First-principles data

LAK + Boltzmann transport with a constant mean free path predicts that BaTl₄ [C2/m] (r2SCAN-relaxed structure, b < c < a) (remark: not checked against measurements) has a three-axis average of the transverse orbital MR at a field-mean free path product of 100 T nm of 5.4 %, a three-axis average of the transverse orbital MR at a field-mean free path product of 1000 T nm of 120 %, an orbital magnetoresistance with field parallel to current (average of three axes, B times mean free path = 100 T nm) of 2.7 % and an orbital magnetoresistance with field parallel to current (average of three axes, B times mean free path = 1000 T nm) of 41 %.
r²SCAN+SOC + Boltzmann transport with a constant mean free path predicts that RhBi3 [Pnma] (r2SCAN structure, axes b < a < c) (remark: not checked against measurements; without dispersion, so weakly bound layers or chains may lie too far apart) has a three-axis average of the transverse orbital MR at a field-mean free path product of 100 T nm of 2.6 %, a three-axis average of the transverse orbital MR at a field-mean free path product of 1000 T nm of 79 %, an orbital magnetoresistance with field parallel to current (average of three axes, B times mean free path = 100 T nm) of 0.74 % and an orbital magnetoresistance with field parallel to current (average of three axes, B times mean free path = 1000 T nm) of 15 %.
LAK + Boltzmann transport with a constant mean free path gives beta-WB [Cmcm] (r2SCAN structure, axes c < a < b) (remark: not checked against measurements) a three-axis average of the transverse orbital MR at a field-mean free path product of 100 T nm of 0.82 %, a three-axis average of the transverse orbital MR at a field-mean free path product of 1000 T nm of 25 %, an orbital magnetoresistance with field parallel to current (average of three axes, B times mean free path = 100 T nm) of 0.45 % and an orbital magnetoresistance with field parallel to current (average of three axes, B times mean free path = 1000 T nm) of 14 %.
r²SCAN+SOC + Boltzmann transport with a constant mean free path gives La₂Zn₅Pb [Cmcm] (r2SCAN cell and atomic positions, with b > c > a) (remark: not checked against measurements) a three-axis average of the transverse orbital MR at a field-mean free path product of 100 T nm of 3.4 %, a three-axis average of the transverse orbital MR at a field-mean free path product of 1000 T nm of 84 %, an orbital magnetoresistance with field parallel to current (average of three axes, B times mean free path = 100 T nm) of 1.5 % and an orbital magnetoresistance with field parallel to current (average of three axes, B times mean free path = 1000 T nm) of 33 %.
HSE06 + Boltzmann transport with a constant mean free path predicts that antiperovskite Y₃TlC (geometry optimized at the r²SCAN level) (remark: not checked against measurements; its Fermi surface is small, so slight doping could change this greatly) has a three-axis average of the transverse orbital MR at a field-mean free path product of 100 T nm of 8.2 %, a three-axis average of the transverse orbital MR at a field-mean free path product of 1000 T nm of 280 %, an orbital magnetoresistance with field parallel to current (average of three axes, B times mean free path = 100 T nm) of 1.9 % and an orbital magnetoresistance with field parallel to current (average of three axes, B times mean free path = 1000 T nm) of 14 %.
PBEsol + Boltzmann transport with a constant mean free path predicts that B32 LiGa (geometry optimized at the r²SCAN level) (remark: not checked against measurements) has a three-axis average of the transverse orbital MR at a field-mean free path product of 100 T nm of 4.9 %, a three-axis average of the transverse orbital MR at a field-mean free path product of 1000 T nm of 160 %, an orbital magnetoresistance with field parallel to current (average of three axes, B times mean free path = 100 T nm) of 3.3 % and an orbital magnetoresistance with field parallel to current (average of three axes, B times mean free path = 1000 T nm) of 77 %.
PBEsol + Boltzmann transport with a constant mean free path gives L10 VRh (geometry optimized at the r²SCAN level) (remark: not checked against measurements; the lattice has imaginary phonons at 295 K in one or more functionals) a three-axis average of the transverse orbital MR at a field-mean free path product of 100 T nm of 0.44 %, a three-axis average of the transverse orbital MR at a field-mean free path product of 1000 T nm of 11 %, an orbital magnetoresistance with field parallel to current (average of three axes, B times mean free path = 100 T nm) of 0.18 % and an orbital magnetoresistance with field parallel to current (average of three axes, B times mean free path = 1000 T nm) of 5.1 %.
LAK + Boltzmann transport with a constant mean free path gives La3Pd4Zn4 [Immm] (r2SCAN structure, axes a < b < c) (remark: not checked against measurements) a three-axis average of the transverse orbital MR at a field-mean free path product of 100 T nm of 3.6 %, a three-axis average of the transverse orbital MR at a field-mean free path product of 1000 T nm of 78 %, an orbital magnetoresistance with field parallel to current (average of three axes, B times mean free path = 100 T nm) of 1.7 % and an orbital magnetoresistance with field parallel to current (average of three axes, B times mean free path = 1000 T nm) of 23 %.
PBEsol + Boltzmann transport with a constant mean free path predicts that Hf₃Ni₄Ge₄ [Immm] (relaxed using the r2SCAN functional, a the shortest axis and c the longest) (remark: not checked against measurements) has a three-axis average of the transverse orbital MR at a field-mean free path product of 100 T nm of 2.1 %, a three-axis average of the transverse orbital MR at a field-mean free path product of 1000 T nm of 70 %, an orbital magnetoresistance with field parallel to current (average of three axes, B times mean free path = 100 T nm) of 0.61 % and an orbital magnetoresistance with field parallel to current (average of three axes, B times mean free path = 1000 T nm) of 11 %.
PBEsol + Boltzmann transport with a constant mean free path gives Lu6Ni2Sn [Immm] (r2SCAN structure, axes a < b < c) (remark: not checked against measurements) a three-axis average of the transverse orbital MR at a field-mean free path product of 100 T nm of 3.8 %, a three-axis average of the transverse orbital MR at a field-mean free path product of 1000 T nm of 92 %, an orbital magnetoresistance with field parallel to current (average of three axes, B times mean free path = 100 T nm) of 1.6 % and an orbital magnetoresistance with field parallel to current (average of three axes, B times mean free path = 1000 T nm) of 25 %.
LAK + Boltzmann transport with a constant mean free path predicts that SrZnSb2 [Pnma] (r2SCAN structure, axes b < c < a) (remark: not checked against measurements; without dispersion, so weakly bound layers or chains may lie too far apart; its Fermi surface is small, so slight doping could change this greatly) has a three-axis average of the transverse orbital MR at a field-mean free path product of 100 T nm of 7.9 %, a three-axis average of the transverse orbital MR at a field-mean free path product of 1000 T nm of 200 %, an orbital magnetoresistance with field parallel to current (average of three axes, B times mean free path = 100 T nm) of 0.93 % and an orbital magnetoresistance with field parallel to current (average of three axes, B times mean free path = 1000 T nm) of 10 %.
PBEsol + Boltzmann transport with a constant mean free path gives rocksalt zirconium mononitride (geometry optimized at the r²SCAN level) (remark: not checked against measurements) a three-axis average of the transverse orbital MR at a field-mean free path product of 100 T nm of 0.65 %, a three-axis average of the transverse orbital MR at a field-mean free path product of 1000 T nm of 9.4 %, an orbital magnetoresistance with field parallel to current (average of three axes, B times mean free path = 100 T nm) of 0.42 % and an orbital magnetoresistance with field parallel to current (average of three axes, B times mean free path = 1000 T nm) of 3.9 %.
r²SCAN+SOC + Boltzmann transport with a constant mean free path gives Mg₂Ir₅AlB₂ [P4/mbm] (geometry optimized at the r²SCAN level) (remark: not checked against measurements) a three-axis average of the transverse orbital MR at a field-mean free path product of 100 T nm of 5.4 %, a three-axis average of the transverse orbital MR at a field-mean free path product of 1000 T nm of 130 %, an orbital magnetoresistance with field parallel to current (average of three axes, B times mean free path = 100 T nm) of 2.0 % and an orbital magnetoresistance with field parallel to current (average of three axes, B times mean free path = 1000 T nm) of 42 %.
PBEsol + Boltzmann transport with a constant mean free path predicts that SrNiSn3 [I4mm] (r2SCAN structure) (remark: not checked against measurements) has a three-axis average of the transverse orbital MR at a field-mean free path product of 100 T nm of 2.6 %, a three-axis average of the transverse orbital MR at a field-mean free path product of 1000 T nm of 57 %, an orbital magnetoresistance with field parallel to current (average of three axes, B times mean free path = 100 T nm) of 1.6 % and an orbital magnetoresistance with field parallel to current (average of three axes, B times mean free path = 1000 T nm) of 26 %.
r²SCAN+SOC + Boltzmann transport with a constant mean free path gives δ-Pd2Al3 [P-3m1] (r2SCAN structure) (remark: not checked against measurements) a three-axis average of the transverse orbital MR at a field-mean free path product of 100 T nm of 0.72 %, a three-axis average of the transverse orbital MR at a field-mean free path product of 1000 T nm of 25 %, an orbital magnetoresistance with field parallel to current (average of three axes, B times mean free path = 100 T nm) of 0.27 % and an orbital magnetoresistance with field parallel to current (average of three axes, B times mean free path = 1000 T nm) of 6.5 %.
r²SCAN + Boltzmann transport with a constant mean free path gives BaRh₂Si₂ [P2₁/c] (r2SCAN-relaxed structure, b < c < a) (remark: not checked against measurements) a three-axis average of the transverse orbital MR at a field-mean free path product of 100 T nm of 2.1 %, a three-axis average of the transverse orbital MR at a field-mean free path product of 1000 T nm of 71 %, an orbital magnetoresistance with field parallel to current (average of three axes, B times mean free path = 100 T nm) of 1.0 % and an orbital magnetoresistance with field parallel to current (average of three axes, B times mean free path = 1000 T nm) of 21 %.
PBEsol + Boltzmann transport with a constant mean free path predicts that Zr₂Au₂In [P4/mbm] (geometry optimized at the r²SCAN level) (remark: not checked against measurements) has a three-axis average of the transverse orbital MR at a field-mean free path product of 100 T nm of 1.5 %, a three-axis average of the transverse orbital MR at a field-mean free path product of 1000 T nm of 41 %, an orbital magnetoresistance with field parallel to current (average of three axes, B times mean free path = 100 T nm) of 0.68 % and an orbital magnetoresistance with field parallel to current (average of three axes, B times mean free path = 1000 T nm) of 13 %.
PBEsol + Boltzmann transport with a constant mean free path predicts that Sr₃Al₂Si₂ [Immm] (relaxed using the r2SCAN functional, a the shortest axis and c the longest) (remark: not checked against measurements) has a three-axis average of the transverse orbital MR at a field-mean free path product of 100 T nm of 0.72 %, a three-axis average of the transverse orbital MR at a field-mean free path product of 1000 T nm of 31 %, an orbital magnetoresistance with field parallel to current (average of three axes, B times mean free path = 100 T nm) of 0.25 % and an orbital magnetoresistance with field parallel to current (average of three axes, B times mean free path = 1000 T nm) of 6.6 %.
r²SCAN + Boltzmann transport with a constant mean free path gives Y5Si3C [P63/mcm] (r2SCAN structure) (remark: not checked against measurements) a three-axis average of the transverse orbital MR at a field-mean free path product of 100 T nm of 2.8 %, a three-axis average of the transverse orbital MR at a field-mean free path product of 1000 T nm of 60 %, an orbital magnetoresistance with field parallel to current (average of three axes, B times mean free path = 100 T nm) of 1.4 % and an orbital magnetoresistance with field parallel to current (average of three axes, B times mean free path = 1000 T nm) of 23 %.
r²SCAN + Boltzmann transport with a constant mean free path gives NiSbS [P213] (r2SCAN structure) (remark: not checked against measurements) a three-axis average of the transverse orbital MR at a field-mean free path product of 100 T nm of 1.2 %, a three-axis average of the transverse orbital MR at a field-mean free path product of 1000 T nm of 56 %, an orbital magnetoresistance with field parallel to current (average of three axes, B times mean free path = 100 T nm) of 0.55 % and an orbital magnetoresistance with field parallel to current (average of three axes, B times mean free path = 1000 T nm) of 15 %.
LAK + Boltzmann transport with a constant mean free path gives ZrNi₄Zn [F4̄3m] (geometry optimized at the r²SCAN level) (remark: not checked against measurements) a three-axis average of the transverse orbital MR at a field-mean free path product of 100 T nm of 2.1 %, a three-axis average of the transverse orbital MR at a field-mean free path product of 1000 T nm of 70 %, an orbital magnetoresistance with field parallel to current (average of three axes, B times mean free path = 100 T nm) of 1.0 % and an orbital magnetoresistance with field parallel to current (average of three axes, B times mean free path = 1000 T nm) of 21 %.
r²SCAN+SOC + Boltzmann transport with a constant mean free path predicts that WCoB [Pnma] (after r2SCAN structural relaxation, unit cell with b < a < c) (remark: not checked against measurements) has a three-axis average of the transverse orbital MR at a field-mean free path product of 100 T nm of 2.0 %, a three-axis average of the transverse orbital MR at a field-mean free path product of 1000 T nm of 57 %, an orbital magnetoresistance with field parallel to current (average of three axes, B times mean free path = 100 T nm) of 0.38 % and an orbital magnetoresistance with field parallel to current (average of three axes, B times mean free path = 1000 T nm) of 8.5 %.
LAK + Boltzmann transport with a constant mean free path gives LiHg3 [P63/mmc] (r2SCAN structure) (remark: not checked against measurements) a three-axis average of the transverse orbital MR at a field-mean free path product of 100 T nm of 2.5 %, a three-axis average of the transverse orbital MR at a field-mean free path product of 1000 T nm of 53 %, an orbital magnetoresistance with field parallel to current (average of three axes, B times mean free path = 100 T nm) of 1.1 % and an orbital magnetoresistance with field parallel to current (average of three axes, B times mean free path = 1000 T nm) of 18 %.
r²SCAN+SOC + Boltzmann transport with a constant mean free path predicts that Rh2Ga9 [P21/c] (r2SCAN structure, axes b < a < c) (remark: not checked against measurements) has a three-axis average of the transverse orbital MR at a field-mean free path product of 100 T nm of 3.9 %, a three-axis average of the transverse orbital MR at a field-mean free path product of 1000 T nm of 78 %, an orbital magnetoresistance with field parallel to current (average of three axes, B times mean free path = 100 T nm) of 1.6 % and an orbital magnetoresistance with field parallel to current (average of three axes, B times mean free path = 1000 T nm) of 24 %.
r²SCAN + Boltzmann transport with a constant mean free path gives La₇Ni₁₆ [I4̄2m] (geometry optimized at the r²SCAN level) (remark: not checked against measurements) a three-axis average of the transverse orbital MR at a field-mean free path product of 100 T nm of 4.1 %, a three-axis average of the transverse orbital MR at a field-mean free path product of 1000 T nm of 100 %, an orbital magnetoresistance with field parallel to current (average of three axes, B times mean free path = 100 T nm) of 2.1 % and an orbital magnetoresistance with field parallel to current (average of three axes, B times mean free path = 1000 T nm) of 38 %.
HSE06 + Boltzmann transport with a constant mean free path predicts that Rh₃Te₄ [C2/m] (r2SCAN-relaxed structure, b < c < a) (remark: not checked against measurements) has a three-axis average of the transverse orbital MR at a field-mean free path product of 100 T nm of 1.3 %, a three-axis average of the transverse orbital MR at a field-mean free path product of 1000 T nm of 37 %, an orbital magnetoresistance with field parallel to current (average of three axes, B times mean free path = 100 T nm) of 0.98 % and an orbital magnetoresistance with field parallel to current (average of three axes, B times mean free path = 1000 T nm) of 29 %.
r²SCAN+SOC + Boltzmann transport with a constant mean free path predicts that SrOs2P2 [I4/mmm] (r2SCAN structure) (remark: not checked against measurements) has a three-axis average of the transverse orbital MR at a field-mean free path product of 100 T nm of 0.35 %, a three-axis average of the transverse orbital MR at a field-mean free path product of 1000 T nm of 22 %, an orbital magnetoresistance with field parallel to current (average of three axes, B times mean free path = 100 T nm) of 0.036 % and an orbital magnetoresistance with field parallel to current (average of three axes, B times mean free path = 1000 T nm) of 1.6 %.
HSE06 + Boltzmann transport with a constant mean free path gives α-Ti₂Be₁₇ (geometry optimized at the r²SCAN level) (remark: not checked against measurements) a three-axis average of the transverse orbital MR at a field-mean free path product of 100 T nm of 2.9 %, a three-axis average of the transverse orbital MR at a field-mean free path product of 1000 T nm of 57 %, an orbital magnetoresistance with field parallel to current (average of three axes, B times mean free path = 100 T nm) of 1.5 % and an orbital magnetoresistance with field parallel to current (average of three axes, B times mean free path = 1000 T nm) of 27 %.
HSE06 + Boltzmann transport with a constant mean free path gives BaPdSb₂ [Cmcm] (r2SCAN cell and atomic positions, with b > c > a) (remark: not checked against measurements; without dispersion, so weakly bound layers or chains may lie too far apart) a three-axis average of the transverse orbital MR at a field-mean free path product of 100 T nm of 3.7 %, a three-axis average of the transverse orbital MR at a field-mean free path product of 1000 T nm of 67 %, an orbital magnetoresistance with field parallel to current (average of three axes, B times mean free path = 100 T nm) of 1.7 % and an orbital magnetoresistance with field parallel to current (average of three axes, B times mean free path = 1000 T nm) of 24 %.
r²SCAN+SOC + Boltzmann transport with a constant mean free path predicts that Hf₂Pt₃ [I4/mmm] (geometry optimized at the r²SCAN level) (remark: not checked against measurements; the lattice has imaginary phonons at 295 K in one or more functionals) has a three-axis average of the transverse orbital MR at a field-mean free path product of 100 T nm of 0.88 %, a three-axis average of the transverse orbital MR at a field-mean free path product of 1000 T nm of 34 %, an orbital magnetoresistance with field parallel to current (average of three axes, B times mean free path = 100 T nm) of 0.25 % and an orbital magnetoresistance with field parallel to current (average of three axes, B times mean free path = 1000 T nm) of 10 %.
LAK + Boltzmann transport with a constant mean free path gives MgAu₂Ga [P6₃/mmc] (geometry optimized at the r²SCAN level) (remark: not checked against measurements) a three-axis average of the transverse orbital MR at a field-mean free path product of 100 T nm of 1.8 %, a three-axis average of the transverse orbital MR at a field-mean free path product of 1000 T nm of 40 %, an orbital magnetoresistance with field parallel to current (average of three axes, B times mean free path = 100 T nm) of 0.74 % and an orbital magnetoresistance with field parallel to current (average of three axes, B times mean free path = 1000 T nm) of 14 %.
PBEsol + Boltzmann transport with a constant mean free path predicts that LaRhSi₃ [I4mm] (geometry optimized at the r²SCAN level) (remark: not checked against measurements) has a three-axis average of the transverse orbital MR at a field-mean free path product of 100 T nm of 0.95 %, a three-axis average of the transverse orbital MR at a field-mean free path product of 1000 T nm of 33 %, an orbital magnetoresistance with field parallel to current (average of three axes, B times mean free path = 100 T nm) of 0.38 % and an orbital magnetoresistance with field parallel to current (average of three axes, B times mean free path = 1000 T nm) of 12 %.